Q: What does HISS give for a Si dangling bond (backed by one Ge, one O and one Si) near the interface of HfO2/SiO2 on Si0.5Ge0.5(001) strained to Si (0.7 Å into the Si0.5Ge0.5 from interface 1, the upper (001) face of Si0.5Ge0.5 against SiO2, total charge 0, reaction: Si• + NH3 → Si-NH2 + H) (remark: one path at one site in one model; the released atom ends up bonded, not free; more than one step, with one saddle converged; not checked against measurements)?
A: The apparent reaction barrier measured from the isolated neutral dangling bond and gaseous NH₃ is 1.24 eV.

Q: What does ωB97M-V/SMD//B3LYP-D4 give for the aqueous cleavage of the Si-N bond of Si(OH)3-NHSiH3 (a cluster model of silicon nitride) by HF2⁻ (4 further explicit waters, etchant at 1 mol/L, associative path) (remark: this method missed its lab check)?
A: The Gibbs free energy of the reactant complex relative to the separated reactants at 25 °C is 20.7 kJ mol⁻¹, the Gibbs free energy of the first transition state (Si-F bond formation and H transfer) relative to the separated reactants at 25 °C is 45.7 kJ mol⁻¹, the relative free energy ΔG of the adduct IM1 at 25 °C (separated reactants taken as zero) is 31.1 kJ mol⁻¹, the ΔG of TS2 vs. separated reactants (H transfer, 25 °C) is 49.7 kJ mol⁻¹, the Gibbs energy ΔG of the 2nd intermediate (addition complex) relative to the infinitely separated reactants at 25 °C is -1.5 kJ mol⁻¹ and the ΔG(TS3, Si–N cleavage) vs. separated reactants at 25 °C is 0.0 kJ mol⁻¹.

Q: What does dielectric-dependent r2SCAN hybrid on r2SCAN geometries give for Fe on Ga's site at the threading edge (a-type) dislocation in GaN [P63mc] (Burgers vector 1/3⟨11-20⟩, line along [0001], glide plane (1-100), core structure: 8 ring, one defect per 10.4 Å of line) (remark: the same calculation in r2SCAN missed its lab check in Si)?
A: The dislocation binding energy of the defect with charge 0, positive if attractive is 0.38 eV.

Task: estimate the r2SCAN meta-GGA result for a Ga atom (bonded to 4 O; 3.26 Å from the defect) at an O vacancy holding one H (charge +1; as H on metal; the missing O was bonded to 1 In, 1 Ga and 2 Zn; nearest metals Zn at 1.9 Å, Zn at 1.9 Å, In at 2.2 Å, Ga at 2.5 Å and Ga at 3.6 Å) in In-Ga-Zn oxide (amorphous, 1:4:1 metal atomic ratio) (remark: such values missed their lab check; a learned potential made the glass).
Answer: NQCC C_Q for Ga-71 -5.7 MHz and asymmetry ηQ of the quadrupole coupling tensor 0.62

Task: estimate the LAK on r2SCAN geometries result for an H atom (neighbours Ga at 1.68 Å (which has 4 O), Zn at 1.93 Å (3 O); nearest O at 2.60 and 2.66 Å) at an O vacancy holding one H (charge 0; as H on metal; the missing O was bonded to 1 Ga and 3 Zn; nearest metals Ga at 2.0 Å, Zn at 2.0 Å, Zn at 2.5 Å, Zn at 2.5 Å and Zn at 2.8 Å) in non-crystalline Ga-Zn oxide of metal composition Ga:Zn = 1:2 (remark: a learned potential made the glass; this form is never the stable one in HSE06).
Answer: atomic s spin population ρs in the PAW sphere 0.011 electrons

Task: estimate the HSE06 hybrid DFT result for a beryllium dopant on a silicon site in ZrSiO₄ [I4₁/amd] (with the pure elements as reservoirs) (remark: not checked against measurements).
Answer: E_form at the VBM (q = -2) 9.35 eV

Q: What does r2SCAN+rVV10 give for the band of the torsion of OH bonded to Si (one mode per cell) at the reacting site before the step O-Hf(OMe)3* + H2S → O-Hf(OMe)2(SH)* + MeOH (earlier: Hf(OMe)4 monomer binds at O-H and loses OMe as MeOH) on α-cristobalite SiO2(101) with 4.9 single silanols per nm² (1.6 nm² cell) (remark: not checked against measurements)?
A: The absolute IR intensity A per cell (E-field perpendicular to the surface) is 6.1 km/mol.

Task: estimate the r2SCAN meta-GGA result for a Zn atom (bonded to 4 O; 2.70 Å from the defect) at interstitial H (charge -1; as a hydroxyl; nearest metals Zn at 2.3 Å, Zn at 2.5 Å, Zn at 2.7 Å, In at 2.7 Å and In at 2.7 Å) in non-crystalline In-Zn oxide of metal composition In:Zn = 1:3 (remark: not checked against measurements; a learned potential made the glass; it may ionize in a larger cell; metals trap two of the electrons, and in HSE06 such forms are almost never as stable as charge +1; without the cell's charged background, about 0.2 eV higher per unit of positive charge; with the core hole its sign may differ).
Answer: initial-state ΔBE(Zn 1s) vs. the Zn mean in the defect-free film -0.16 eV and Zn 1s binding energy shift without final-state effects, relative to the same atom in the absence of the defect -0.30 eV

Task: estimate the RPBE//rev-vdW-DF2 result for the reaction Rh(EtCp)(cod)* → Rh(cyclo[C(CHCH3)CHCHCHCH])(cod)* + H* on Rh(100) (cod: 1,5-cyclooctadiene) (remark: an adsorbed state has a lower form, perhaps behind a barrier; the reactant is unbound in this method, so this means little).
Answer: barrier height from the adsorbed reactant to the transition state 0.35 eV

Q: What does HISS give for an As dangling bond (backed by one As, one Ga and one In) near the interface of Al2O3 on As-terminated In0.5Ga0.5As(001) (1.4 Å into the In0.5Ga0.5As from interface 2, the lower As-terminated (001) face of In0.5Ga0.5As against Al2O3, total charge 0, reaction: As-H + H′2 → As-H′ + HH′) (remark: one path at one site in one model; an end point may not be fully relaxed; the path dips below its start; not checked against measurements)?
A: The energy of reaction (final minus initial state) is 0.00 eV.

Task: estimate the PW6B95-D3(BJ)//ωB97X-D3(BJ) result for the gas-phase oxidative addition NbCp(CO)3 + CH3CH2I → Nb(C2H5)CpI(CO)3 (remark: the same calculation in ωB97M-V missed its lab check on activation energies; backside and radical paths weren't searched).
Answer: enthalpy of activation at 298 K (singlet pathway, from separated reactants) 2.8 kJ mol⁻¹

Q: What does DFT-LDA give for ZrO₂:Er (Pca2₁, 6.25% cation-site substitution, 1.56% of O sites vacant for charge balance) ((001) film at -2% biaxial strain, one quasi-random Zr30Er2O63 cell, uniform polarization reversal with oxygen crossing the cation planes, through Pbcm) (remark: not checked against measurements)?
A: The polarisation switching barrier is 121.4 meV per formula unit, the ΔE(reversed − initial), same dopant site occupancy is 1.5 meV per formula unit and the spontaneous polarization Ps (half the switched charge along c) is 67.5 μC cm⁻².

Task: estimate the B2GP-PLYP-D3(BJ)//ωB97X-D3(BJ) result for gaseous CrO2(OH)(OtBu) (name: (tert-butoxo)(hydroxo)dioxochromium) (remark: not checked against measurements; the double hybrid and the other functionals disagree; spin-contaminated; the ion is at best metastable).
Answer: ionization energy (adiabatic) 12.78 eV

Q: What does r2SCAN meta-GGA give for an oxygen interstitial in ferroelectric orthorhombic HfO₂ (net spin 0 μB at charge +2 and 1 μB at charge +1, in a metastable form at charge +1) (remark: one charge is never the lowest (negative U))?
A: The configuration-coordinate difference ΔQ between the q = +2 and q = +1 equilibrium geometries is 4.07 amu^½ Å and the maximum atomic displacement between charge states +2 and +1 is 0.36 Å.

Task: estimate the PBEsol ΔSCF on r2SCAN+rVV10 geometries result for a surface Al atom (bonded to 6 Al, and to Pt of the adsorbate; 0.7 Å above the adsorbate-free surface's top heavy atom) beside the adsorbed product of the step Pt(MeCp)Me3 → Pt(MeCp)Me2* + Me* on Al(111) (clean surface) (coverage 0.91 per nm²) (remark: its lab check passed, but had no case like this; the product may have lower forms).
Answer: binding energy of the Al 2p3/2 photoemission line (zero at the Fermi level, calibrated using one measured line) 72.76 eV and XPS chemical shift of Al 2p3/2 from the substrate component 0.11 eV

Q: What does HSE06-D3(BJ)//r2SCAN+rVV10 with a ωB97M-V cluster correction give for the reaction GeH2(g) + Cl* → GeH2Cl* (insertion in a surface bond) at a surface Si atom on Cl-covered Si(111) (1.15 nm² cell) (remark: not checked against measurements; the saddle covers only part of the step; the saddle may be that of another motion)?
A: The forward barrier from the adsorbed state is 0.34 eV, the E(TS) − E(separated reactants) is 0.05 eV, the reverse activation energy is 1.63 eV and the overall activation energy (maximum energy increase from any state to any later state) is 0.34 eV.